DFT results

compound & space group & system & method & remark & result \\
\hline
MoWAl$_{2}$N$_{4}$ & P3m1, No. 156 & 1/1 superlattice & DFT (PBEsol) & - & computed band gap 0.00 eV \\
Sc$_{2}$InN$_{3}$ & Immm, No. 71 & - & DFT (PBE) & - & volume 12.1 Å³ per atom \\
ZrTaSi$_{2}$ & Pmn2$_{1}$, No. 31 & - & r2SCAN meta-GGA & doubtful: it includes the strain energy of another functional's geometry & formation energy -0.70 eV per atom \\
GeSi$_{2}$ & I4$_{1}$/amd, No. 141 & - & rSCAN & - & volume 20.9 Å³ per atom \\
Pd$_{2}$GeSi & Pmn2$_{1}$, No. 31 & - & PET-OMAD-S (machine-learned potential) & - & bulk modulus 147 GPa \\
KLiTaNbO6 & R3 & 2 + 2 superlattice & r²SCAN+D3(BJ)-ATM & doubtful & hole mass (harmonic mean over directions) 1.946 m_e \\
HfZrS$_{2}$TeSe & Pm, No. 6 & 1/1 superlattice & DFT-LDA & doubtful: it includes the strain energy of another functional's geometry & formation energy -1.38 eV per atom \\
NaAgCl2 & P4/mmm & 1 + 1 superlattice & r2SCAN meta-GGA & - & hole mass (harmonic mean over directions) 0.710 m_e \\
Mn$_{6}$ZnHgCN & P4mm, No. 99 & 1/1 superlattice & MACE-MPA-0 (machine-learned potential) & - & elastic Debye temperature 430.5 K \\
AsSI & Pnma, No. 62 & - & PET-OMat-S+D3(BJ) (machine-learned potential) & - & formation energy -0.37 eV per atom \\
VSSe & - & nanosheet & LDA (VWN) & doubtful & density of states within about 0.2 eV of the Fermi level 0.888 states/eV per atom \\
hP12-WB2 & P63/mmc & - & PET-MAD-S 1.6 (machine-learned potential) & - & formation energy -0.36 eV per atom \\
Ag$_{2}$In$_{5}$Sn & P4mm, No. 99 & - & r2SCAN meta-GGA & - & formation energy 0.03 eV per atom \\
Ga2PAs & Cm & - & revPBE+D3(BJ) & - & formation energy -0.34 eV per atom \\
La$_{2}$Pt$_{4}$AlGeSi$_{2}$ & P4mm, No. 99 & 1/1 superlattice & optB88-vdW & - & density of states within about 0.4 eV of the Fermi level 0.507 states/eV per atom \\
ZnGeAsP & P$\bar{4}$, No. 81 & 2/2 superlattice & r²SCAN+D3(BJ) & - & computed band gap 1.23 eV \\